First-principles data

PET-MAD-S 1.6 (machine-learned potential) gives tetragonal MgGa6Al (P4/mmm) an elastic constant C44 of 9.24 GPa and a Poisson's ratio (Hill average) of 0.417.